First-principles data

clean Mo(110), reaction Mo(CO)6 → Mo(CO)5* + CO* at a full inhibitor layer of butanethiol (bound by BuSH → C4H9S* + ½ H2; 5.9 per nm²), A = 1.54 nm² per cell / optB88-vdW//r²SCAN+rVV10 (remark: not checked against measurements; a higher saddle may lie on the way; the inhibitors move aside, over an unknown barrier; the top is only an upper limit; the top may be a constrained point on the way into the layer) / transition-state energy (relative to the separated reactants): 1.97 eV / shift of the transition-state energy by the inhibitor (inhibited less uninhibited surface, each at its best site): 6.28 eV
clean Ru(0001), reaction Ru(EtCp)2 → C14H17Ru* + H* (by C-H scission; Ru(EtCp)2 = bis(ethylcyclopentadienyl)ruthenium) at a full inhibitor layer of pinacolborane (bound by HBpin → BC6H12O2* + ½ H2; 2.5 per nm²), A = 1.57 nm² per cell / rev-vdW-DF2//r²SCAN+rVV10 (remark: not checked against measurements) / transition-state energy (relative to the separated reactants): 1.51 eV / activation barrier (from the adsorbed state): 2.07 eV / shift of the transition-state energy by the inhibitor (inhibited less uninhibited surface, each at its best site): 3.35 eV / reaction energy (from the separated reactants to the adsorbed products): 0.84 eV
clean Cu(111), reaction Ru(EtCp)(dmpd) → Ru(dmpd)* + EtCp* (Ru(EtCp)(dmpd) = (2,4-dimethylpentadienyl)(ethylcyclopentadienyl)ruthenium) at a full inhibitor layer of aniline (bound by aniline → C6H6N* + ½ H2; 5.4 per nm²), A = 1.48 nm² per cell / r²SCAN+rVV10 (remark: not checked against measurements; a surface atom is drawn up, over an unknown barrier; from a constrained structure, not a true saddle) / transition-state energy (relative to the separated reactants): 2.94 eV / activation barrier (from the adsorbed state): 3.47 eV / shift of the transition-state energy by the inhibitor (inhibited less uninhibited surface, each at its best site): 2.92 eV
bare cubic TaN(100), distorted, reaction Ru(dmbd)(CO)3 → C9H9O3Ru* + H* (by C-H scission, on the surface's metal atoms; Ru(dmbd)(CO)3 = tricarbonyl(2,3-dimethylbutadiene)ruthenium), 1.54 nm² cell / optB88-vdW//r²SCAN+rVV10 (remark: r2SCAN+rVV10 missed its lab check on barriers; a structure isn't fully relaxed; its electronic state is in doubt; other bonds change too; the ideal slab's distortion is peculiar to this cell) / transition-state energy (relative to the separated reactants): -1.89 eV